DFT results

At the optB88-vdW on rev-vdW-DF2 geometries level, an ordered monolayer of the amine C6H7N (R-NH2 → RNH2*, R = phenyl) on bare Ru(0001) substrate (remark: not checked against measurements; a small difference, which magnifies errors; at one density or more, not every molecule is bonded to the surface) shows a differential reaction energy per molecule from 3.97 to 4.54 molecules/nm² (negative = favorable) of 0.0 eV. According to ωB97M-V//r2SCAN+rVV10, an inhibitor layer of benzaldehyde (bound by benzaldehyde → benzaldehyde*) on amorphous HfO2 with 6.7 OH per nm² (1.19 nm² cell) (remark: r2SCAN+rVV10 missed its lab check on layers' densities and losses; one more molecule would fit; one patch of a glass that a learned potential made; this layer may not form) has a differential reaction energy per molecule between coverages of 0 and 0.8 nm⁻² of -1.45 eV and a differential reaction energy per molecule between coverages of 0.8 and 1.7 nm⁻² of -0.78 eV. According to ωB97M-V//r2SCAN+rVV10, an inhibitor layer of butanoic acid (bound by nPrCOOH + OH* → C4H7O2* + H2O) on amorphous SiO2 with 4.1 OH/nm² (1.45 nm² supercell) (remark: r2SCAN+rVV10 missed its lab check on layers' densities and losses; one patch of a glass that a learned potential made; the slab has a lower form) has a differential reaction energy per molecule between coverages of 0 and 0.7 nm⁻² of -0.34 eV, a differential reaction energy per molecule between coverages of 0.7 and 1.4 nm⁻² of -0.14 eV, a differential reaction energy per molecule between coverages of 1.4 and 2.1 nm⁻² of 0.13 eV, a differential reaction energy per molecule between coverages of 2.1 and 2.8 nm⁻² of -0.19 eV, a differential reaction energy per molecule between coverages of 2.8 and 3.4 nm⁻² of 0.07 eV and a differential reaction energy per molecule between coverages of 3.4 and 4.1 nm⁻² of 0.36 eV. According to optB88-vdW on rev-vdW-DF2 geometries, an ordered monolayer of the amine C6H7N (R-NH2 → RNH2*, R = phenyl) on bare Co(0001) substrate (remark: not checked against measurements; a small difference, which magnifies errors) has a differential reaction energy per molecule from 3.17 to 3.81 molecules/nm² (negative = favorable) of -1.0 eV and a differential reaction energy per molecule from 3.81 to 4.76 molecules/nm² (negative = favorable) of 0.2 eV. According to r2SCAN+rVV10, an inhibitor layer of hexamethyldisilazane (bound by SiMe3(NHSiMe3) → Si2C6H18N* + ½ H2) on bare W(110) (1.48 nm² cell) (remark: this method missed its lab check on layers' densities and losses) has a differential reaction energy per molecule between coverages of 0 and 0.7 nm⁻² of -1.58 eV and a differential reaction energy per molecule between coverages of 0.7 and 1.3 nm⁻² of -1.44 eV. At the optB88-vdW on rev-vdW-DF2 geometries level, an ordered monolayer of the amine C10H6F17N (R-NH2 → RNH2*, R = 1H,1H,2H,2H-perfluorodecyl) on bare Cu2O(111) (remark: not checked against measurements; a non-stoichiometric surface may be more stable; a small difference, which magnifies errors; at one density or more, includes a rearrangement of the surface; at one density or more, the reference surface relaxed to a lower form) shows a differential reaction energy per molecule from 1.61 to 2.15 molecules/nm² (negative = favorable) of -2.6 eV. According to rev-vdW-DF2, an ordered monolayer of the alkene C12H7F17 (Si-H* + R-CH=CH2 → Si-CH2CH2R*, R = 1H,1H,2H,2H-perfluorodecyl) on Si(111), with one H on each top Si atom (remark: not checked against measurements; a small difference, which magnifies errors) has a differential reaction energy per molecule from 2.23 to 2.61 molecules/nm² (negative = favorable) of -1.8 eV and a differential reaction energy per molecule from 2.61 to 3.13 molecules/nm² (negative = favorable) of -2.2 eV. According to rev-vdW-DF2, an ordered monolayer of the carboxylic acid C5H10O2 (R-COOH → RCOO* + ½ H2, R = butyl) on bare Cu(100) substrate (remark: not checked against measurements; a small difference, which magnifies errors) has a differential reaction energy per molecule from 3.94 to 4.51 molecules/nm² (negative = favorable) of -1.3 eV and a differential reaction energy per molecule from 4.51 to 5.26 molecules/nm² (negative = favorable) of -1.3 eV. At the rev-vdW-DF2 level, an ordered monolayer of the carboxylic acid C9H18O2 (R-COOH → RCOO* + ½ H2, R = octyl) on bare Mo(110) substrate (remark: not checked against measurements; a small difference, which magnifies errors; at one density or more, a carboxylate has bent over, and binds through its carbon too) shows a differential reaction energy per molecule from 3.58 to 4.09 molecules/nm² (negative = favorable) of -2.4 eV and a differential reaction energy per molecule from 4.09 to 4.77 molecules/nm² (negative = favorable) of -2.8 eV. At the HSE06-D3(BJ)//r2SCAN+rVV10 level, an inhibitor layer of benzaldehyde (bound by benzaldehyde + H* → C7H7O*) on amorphous Si3N4 with 4.3×10¹⁴ cm⁻² NH2 and 4.3×10¹⁴ cm⁻² NH (1.16 nm² supercell) (remark: r2SCAN+rVV10 missed its lab check on layers' densities and losses; one patch of a glass that a learned potential made; the slab has a lower form; this layer may not form) shows a differential reaction energy per molecule between coverages of 0 and 0.9 nm⁻² of -1.19 eV, a differential reaction energy per molecule between coverages of 0.9 and 1.7 nm⁻² of -1.05 eV, a differential reaction energy per molecule between coverages of 1.7 and 2.6 nm⁻² of -0.89 eV, a differential reaction energy per molecule between coverages of 2.6 and 3.4 nm⁻² of -0.96 eV, a differential reaction energy per molecule between coverages of 3.4 and 4.3 nm⁻² of -0.90 eV and a differential reaction energy per molecule between coverages of 4.3 and 5.2 nm⁻² of 0.80 eV. At the r2SCAN+rVV10 level, an inhibitor layer of acetic acid (bound by AcOH + OH* → C2H3O2* + H2O) on amorphous WO3 with 4.1 OH per nm² (a model of tungsten's native oxide) (1.46 nm² cell) (remark: this method missed its lab check on layers' densities and losses; one patch of a glass that a learned potential made) shows a differential reaction energy per molecule between coverages of 0 and 0.7 nm⁻² of -0.18 eV, a differential reaction energy per molecule between coverages of 0.7 and 1.4 nm⁻² of 0.02 eV, a differential reaction energy per molecule between coverages of 1.4 and 2 nm⁻² of 0.05 eV and a differential reaction energy per molecule between coverages of 2 and 2.7 nm⁻² of 0.17 eV. At the BEEF-vdW on rev-vdW-DF2 geometries level, an ordered monolayer of the carboxylic acid C5H10O2 (R-COOH → RCOO* + H*, R = butyl, H* on a surface anion) on anatase-type TiO2 with a clean exposed (101) plane (remark: not checked against measurements; a small difference, which magnifies errors) shows a differential reaction energy per molecule from 2.58 to 3.45 molecules/nm² (negative = favorable) of -1.0 eV. At the BEEF-vdW on rev-vdW-DF2 geometries level, an ordered monolayer of the alcohol C4H10O (R-OH → RO* + H*, R = butyl, H* on a surface anion) on clean alpha-Al2O3 (0001) (remark: not checked against measurements; a small difference, which magnifies errors; at one density or more, protons moved, so the layer isn't quite the equation's product; at one density or more, a surface atom has sunk, which raises the work function, and another form may be as low) shows a differential reaction energy per molecule from 2.56 to 3.41 molecules/nm² (negative = favorable) of -1.9 eV and a differential reaction energy per molecule from 3.41 to 5.11 molecules/nm² (negative = favorable) of -1.6 eV. At the optB88-vdW on rev-vdW-DF2 geometries level, an ordered monolayer of the phosphonic acid C8H19O3P (R-PO(OH)2 → RPO3H* + ½ H2, R = octyl) on bare Ta(110) (remark: not checked against measurements; a small difference, which magnifies errors) shows a differential reaction energy per molecule from 3.72 to 4.35 molecules/nm² (negative = favorable) of -4.9 eV and a differential reaction energy per molecule from 4.35 to 5.21 molecules/nm² (negative = favorable) of -2.8 eV.